Calculated properties

We ran r²SCAN on the (11-21) Au₅Sr surface in P6/mmm (terminated by SrAu₄ over Au) and found that its work function φ is 4.05 eV.

When the (101) Pd₅SeZn surface in P4/mmm (terminated by a half layer of Pd over Pd and Pd) is calculated with r²SCAN, the work function φ is 4.59 eV.

We ran r²SCAN on the (110) Ce₃Tl₅ surface in Cmcm (terminated by 2 Tl over 2 Ce) and found that its work function φ is 3.47 eV.

When the (100) surface of PtGeSe in Pca21 (ending in GeSe over Pt) is calculated with r²SCAN, the work function φ is 4.98 eV.

When the (10-11) surface of CaCu5-type SrCu5 in P6/mmm (ending in half a plane of Cu over Cu and SrCu2) is calculated with r²SCAN, the work function φ is 3.65 eV.

We ran r²SCAN on the (010) surface of Sr4AgZn3 in Pmm2 (ending in Sr2AgZn over Sr2Zn2) and found that its work function φ is 2.69 eV.

When the (201) OSe₂SrV surface in C2/m (terminated by Se over V) is calculated with r²SCAN, the work function φ is 5.81 eV.

We ran r²SCAN on the (010) B₄Cr₂MnMo₃ surface in Amm2 (terminated by a half layer of Cr over Mo) and found that its work function φ is 4.25 eV.

We ran r²SCAN on the (001) O₆RhSr₂Y surface in P2₁/c (terminated by O over 2 Sr) and found that its work function φ is 3.47 eV.

We ran r²SCAN on the (10-1) surface of YFeSi2 in P21/m (ending in Si over Si and Fe) and found that its work function φ is 4.60 eV.

When the (110) Si₃V₅ surface in I4/mcm (terminated by a half layer of Si over 2 V) is calculated with r²SCAN, the work function φ is 4.51 eV.

When the (111) B₄IrRu₄Y₂ surface in Fmmm (terminated by a half layer of Ru over Y) is calculated with r²SCAN, the work function φ is 3.65 eV.